ordered GaSe0.5S0.5 [P63mc]; HSEsol; calculated band gap: 2.30 eV
Ba2MgGe2O7 [P-421m]; HSE06; calculated band gap: 5.56 eV